{"formula": "underdense amorphous InGaZnO4 of density 5.53 g/cm³", "case": "Zn atom (bonded to 4 O; 3.88 Å from the defect) at interstitial H (charge -1; as H on metal; nearest metals Zn at 1.6 Å, Zn at 1.7 Å, In at 2.3 Å, Ga at 3.3 Å and Zn at 3.5 Å)", "xc": "LAK on r2SCAN geometries", "remark": "such values missed their lab check; a learned potential made the glass; usually not the lowest form at this charge; the sign means little, as η is near 1", "⁶⁷Zn quadrupolar coupling constant C_Q [MHz]": 18.4}
{"formula": "Sc at the Σ3 (112)[1-10] symmetric tilt grain boundary in bcc Mo", "case": "one solute atom per 0.73 nm²", "xc": "PBEsol", "remark": "the same calculation in r2SCAN missed its lab check", "lowest segregation energy, referenced to a substitutional site in bulk Mo (negative values favour segregation) [eV]": 0.04}
{"formula": "the gas-phase reaction Se(NiPr2)2 → Se(NiPr2) + NiPr2", "xc": "CCSD(T)//PBE0-D3(BJ)", "remark": "not checked against measurements", "bond-breaking enthalpy at 298 K [kJ/mol]": 158.2}
{"formula": "bare Ru(0001)", "case": "Cl atom (bonded to Mo, and to Ru of the surface; one of 2 alike) of intact adsorbed MoCl5, coverage 0.99 per nm²", "xc": "PBEsol ΔSCF on r2SCAN+rVV10 geometries", "remark": "its lab check passed, but had no case like this", "Fermi-referenced Cl 2p3/2 XPS binding energy calibrated to a single measured peak [eV]": 198.73}
{"formula": "Ga-site-doped InGaZnO4 (R3m, Si/(Si + Ga) = 6.25 at.%, N_Si = 7.7×10²⁰ cm⁻³)", "case": "crystal with Ga and Zn in separate layers, periodic array of neutral dopants, at the undoped r2SCAN lattice, no spin-orbit coupling", "xc": "r2SCAN", "remark": "not checked against measurements", "root-mean-square matrix element for electron scattering by dopants, multiplied by the cell volume, at wavevector transfer 0.60 Å⁻¹ and 1.09 eV from the band edge [eV Å³]": 9}
{"formula": "F-terminated wurtzite ZnO(10-10) with 11.9 F/nm²", "case": "reaction Zn(PMe3)2* + 2 F* → Zn vacancy + ZnF2(PMe3)2(g) at a top Zn atom (originally bonded to 4 F and 1 O), 1.34 nm² cell", "xc": "ωB97M-V//r2SCAN+rVV10", "remark": "not checked against measurements; a state may be metastable; the surface is metastable, as it has a lower form", "energy to desorb the etch product [eV]": 3.70}
{"formula": "I in place of one N atom in the top plane of the N-terminated ε-TaN(10-11) surface", "case": "I relaxes off the site", "xc": "BEEF-vdW on rescaled rev-vdW-DF2 geometries", "remark": "the same calculation in rev-vdW-DF2 missed its lab check on pure metals; metastable, as the impurity lies lower away from the site", "substitution energy (I taken from gaseous HI minus ½ H2, N returned to gaseous NH3 minus 3/2 H2) [eV]": -0.35, "solute segregation energy (zero at the corresponding site 4.8 Å deep, negative where this site is more stable) [eV]": -10.87}
{"formula": "BN", "sg": "F-43m, cubic", "case": "coherent (111) twin boundary, a rotation twin, with 2×10²⁰ free electrons per cm³", "xc": "r2SCAN", "expansion normal to the fault plane [angstrom]": 0.019}
{"formula": "(111) surface of silicon with one H atop every top-layer Si atom", "case": "etch step (*Si)3SiH + F2(g) → (*Si)3SiF + HF(g) (F2 replacing H), 1.15 nm² cell", "xc": "r2SCAN+rVV10", "remark": "this method missed its lab check on barriers; a lower path may exist; no saddle was found", "activation energy from the initial state [eV]": 0.00, "maximum energy climb along the path through desorption, from any state to a later one [eV]": 0.14}
{"formula": "gaseous SnCl3(OH)", "case": "name: trichloro(hydroxo)tin", "xc": "ωB97M-V//ωB97X-D3(BJ)", "Cl 3p character of the excess-electron orbital in the relaxed anion [%]": 42, "Sn 5s character of the excess-electron orbital in the relaxed anion [%]": 33, "Sn 5p character of the excess-electron orbital in the relaxed anion [%]": 15, "O 2p character of the excess-electron orbital in the relaxed anion [%]": 4, "r_rms (added-electron orbital, anion at its optimized geometry) [angstrom]": 2.2}
{"formula": "a-SiO2 slab with 4.1 surface OH per nm²", "case": "reaction O-H* + Hf(MeCp)2Me(OMe) → O-Hf(MeCp)2(OMe)* + CH4 (Hf(MeCp)2Me(OMe) = methoxo(methyl)bis(methylcyclopentadienyl)hafnium) at a full inhibitor layer of trimethoxy(propyl)silane (bound by Si(nPr)(OMe)3 + H* → SiC5H13O2* + CH4O; 2.8 per nm²), 1.45 nm² cell, gas at 10 Pa", "xc": "transition-state theory on optB88-vdW//r2SCAN+rVV10", "remark": "not checked against measurements; a structure isn't fully relaxed; from a constrained structure, not a true saddle; one patch of a glass that a learned potential made; the final products' energy is unknown; the slab has a lower form; with estimated vibrations", "log10(r_net / s⁻¹) per site at 150 °C, competing reactions neglected": -42.7, "log10(r_net / s⁻¹) per site at 250 °C, competing reactions neglected": -35.2, "log10(r_net / s⁻¹) per site at 350 °C, competing reactions neglected": -30.2}
{"formula": "CaNiGeH", "sg": "P4/nmm, tetragonal", "case": "r2SCAN structure", "xc": "LAK + Boltzmann transport with a constant relaxation time", "remark": "the same calculation in r2SCAN missed its lab check on Hall coefficients for a constant mean free path; so anisotropic that a polycrystal's value can lie far from the mean", "normal Hall coefficient at 295 K (low field along a, negative for n-type conduction) [×10⁻¹⁰ m³/C]": 2.16, "ordinary weak-field Hall coefficient at 295 K with the field along the c axis (negative for electron-like carriers) [×10⁻¹⁰ m³/C]": -0.974, "orientationally averaged weak-field ordinary Hall coefficient at 295 K [×10⁻¹⁰ m³/C]": 1.11}